First-principles data

Crystal, System, Theory, Remark, Result
clean (101) facet of anatase-phase TiO₂, "ordered monolayer of C6H6O (R-OH → RO* + H*, R = phenyl, H* on a surface anion), molecular coverage 2.58 nm⁻², 1 per periodic cell", rev-vdW-DF2, not checked against measurements, "reaction energy per molecule relative to the uncoated surface and gas-phase molecules (negative = favorable) -1.24 eV; ΔE_rxn per unit area (vs uncoated surface + gas, negative if exothermic) -3.2 eV/nm²"
bare α-Al2O3(1-102), "ordered monolayer of the thiol C10H5F17S (R-SH → RS* + H*, R = 1H,1H,2H,2H-perfluorodecyl, H* on a surface anion), 3.08 molecules per nm², 3 per cell", BEEF-vdW on rev-vdW-DF2 geometries, not checked against measurements, reaction energy per molecule relative to the uncoated surface and gas-phase molecules (negative = favorable) -1.76 eV